Simulation summary

When CsPuNbO6 in Imma is calculated with r2SCAN meta-GGA, the magnitude of the Pu spin magnetic moment with spin-orbit coupling is 1.87 Bohr magnetons.
When Fr3LiIrO4 in C2/c is calculated with r2SCAN meta-GGA, the magnitude of the Ir spin magnetic moment with spin-orbit coupling is 1.13 Bohr magnetons and the magnitude of the O spin magnetic moment with spin-orbit coupling is 0.26 Bohr magnetons.